First-principles data

ordered Sr0.25Ca0.75O2 (P2)
functional: MS2
electron effective mass: 1.12 m₀

Ge2Sn2TeSSe2 (Cm)
functional: vdW-DF-cx
remark: doubtful: the gap is so narrow that the bands may be inverted
electron effective mass: 0.19 m₀